Simulation summary

* Pb2PF (space group R-3m): GGA-PBEsol mean density of states in a window of roughly ±0.2 eV centred on EF 0.038 states/eV per atom